{"formula": "PtCuAl4", "sg": "P4/mmm", "case": "neutral Pt-on-Cu antisite, 24-atom cell", "xc": "r2SCAN+rVV10", "density of states within about 0.4 eV of the Fermi level [states/eV per atom]": 0.346}